We ran DFT (PBEsol) on rhombohedral ordered Hg<sub>0.4</sub>Zn<sub>0.6</sub>S<sub>0.2</sub>Se<sub>0.8</sub> (R3m) and found that its frequency of the lowest Γ-point optical mode (negative values denote imaginary frequencies) is 18.28 cm⁻¹.

We ran hybrid DFT (HSE06) on tetragonal AuCoSr<sub>4</sub> (P4/mmm) and found that its cell volume per atom is 39.8 A^3/atom.

When orthorhombic ordered BiSBr<sub>0.5</sub>Cl<sub>0.5</sub> (Pmm2) is calculated with SCAN+rVV10, the cell volume per atom is 29.2 A^3/atom.

When SO2 (Fdd2) is calculated with hybrid DFT (HSE06), the theoretical E<sub>g</sub>^dir is 5.041 eV.